{"compound": "isolated Br⁰–W⁰ atom pair", "system": "lowest electronic state located, positive if the negative end points away from W", "method": "scalar-relativistic r2SCAN", "dipole at 1.4 Å internuclear separation [D]": -0.38, "dipole at 1.5 Å internuclear separation [D]": -0.24, "dipole at 1.6 Å internuclear separation [D]": -0.05, "dipole at 1.8 Å internuclear separation [D]": 0.56, "dipole at 2 Å internuclear separation [D]": 1.19, "dipole at 2.2 Å internuclear separation [D]": 1.99}